We ran PBEsol on rhombohedral elemental antimony (+2% uniaxial strain along [11-20]) and found that its mean transverse normal strain is -0.705 %.